Sc4In3N7 (R3m) | GGA-PBEsol (remark: doubtful: it includes the strain energy of another functional's geometry) | energy measured from that of the R-3m ordering with an unlike-pair fraction of 14% 9.401 meV per atom